First-principles data

When an O atom (bonded to 3 In and 1 Zn; 2.90 Å from the defect) at interstitial H (charge +1; as a hydroxyl; nearest metals Zn at 2.4 Å, In at 2.4 Å, Zn at 2.6 Å, Ga at 2.7 Å and Zn at 2.9 Å) in a-InGaZnO (In:Ga:Zn = 2:2:1) is calculated with r2SCAN (remark: not checked against measurements; a learned potential made the glass; without the cell's charged background, about 0.2 eV higher per unit of positive charge; with the core hole its sign may differ), the initial-state O 1s core-level binding energy shift relative to the O average in the defect-free film is -0.03 eV and the O 1s binding energy shift without final-state effects, relative to the same atom in the absence of the defect is -0.03 eV. We ran optB88-vdW//rev-vdW-DF2 on the reaction CH2CC(O)CCHCHC* + O* → CHCC(O)CCHCHC* + OH* on Ir(111) (remark: the same calculation in rev-vdW-DF2 missed its lab check; close to its periodic image, so may depend on the cell's size; a much lower path may exist) and found that its barrier height from the separately adsorbed reactants is 1.34 eV. We ran ωB97X-D3(BJ) on gaseous Ir(MeCp)(CO)⁺ (doublet, cation of: carbonyl(methylcyclopentadienyl)iridium) and found that its shortest Ir–C bond length (central atom to ligand) is 1.923 Å, its longest centre–ligand distance r_max(Ir–C) is 2.248 Å and its C-Ir-MeCp angle is 133 degrees. When the N–vacancy complex in Ru in P63/mmc, no. 194 (relative to the vacancy-free host, N adjacent to 3 Ru, NH3 as N source and H2 as by-product) is calculated with r2SCAN+rVV10 on rescaled r2SCAN geometries (remark: not checked against measurements), the E_sol (no ZPE) is 4.39 eV and the ΔE_sol (with r2SCAN ZPE correction) is 3.96 eV.